First-principles data

formula & space group & system & method & remark & result \\
\hline
BaMg$_2$Bi$_2$(0001)/Rb$_2$Se(111) heterostructure & - & - & r2SCAN+rVV10 with HSE06 band edges & this method missed its lab check & conduction-band edge of BaMg$_2$Bi$_2$ above that of Rb$_2$Se -0.08 eV \\
CuAuTe$_2$ & I$\bar{4}$2d & - & r2SCAN+rVV10 & - & gold electric field gradient (V$_{zz}$) 4.74 ×10²¹ V/m²; η$_Q$(Au) 0.00 \\
Fe$_2$Pt$_9$Ag & P4/mmm & - & r2SCAN with spin–orbit coupling & - & MAE/V -1.78 MJ/m³; E$_{MCA}$ -1.0 meV per magnetic atom \\
TlDySe2 & R-3m & Se on Tl's site & hybrid DFT (HSE06) & 4f levels left out & acceptor level (0/1-) above E$_v$ 0.00 eV; acceptor level (0/1-) below E$_c$ 1.70 eV; transition level (1-/3-) above E$_v$ 1.05 eV; transition level (1-/3-) below E$_c$ 0.65 eV \\
orthorhombic GeSe & - & - & HSE06 with spin–orbit coupling & - & σ$_{aa}$/τ at zero doping and T = 600 K 4.9e-05 ×10¹⁸ per Ω m s; b-axis electrical conductivity per relaxation time σ/τ of the undoped material at 600 K 1.4e-05 ×10¹⁸ per Ω m s; ratio of c-axis electrical conductivity to relaxation time at 600 K without doping 2e-05 ×10¹⁸ per Ω m s \\
Zn$_4$P$_6$N$_{12}$S & I$\bar{4}$3m & manganese at the zinc position ($\mathrm{Mn_{Zn}}$), in equilibrium with the phases into which the crystal would decompose & r2SCAN with HSE06 band edges & - & defect formation energy of the +2 charge state for E$_F$ at the valence band edge -1.22 eV; defect formation energy of the +1 charge state for E$_F$ at the valence band edge -0.94 eV; defect formation energy of the 0 charge state for E$_F$ at the valence band edge 0.01 eV \\
TlCr(PO$_4$)$_2$ & R$\bar{3}$ & - & DFT (r2SCAN) & - & T$_C$ 166 K; magnon stiffness constant D 689 meV Å²; magnetic exchange stiffness (A$_{ex}$) 1.9 pJ/m \\
VMn$_2$Zn & P4/mmm & - & r2SCAN with spin–orbit coupling & - & orbital moment of Mn for c-axis magnetisation 0.008 μ_B; orbital contribution to the Mn magnetic moment with spins oriented along the a axis 0.006 μ_B \\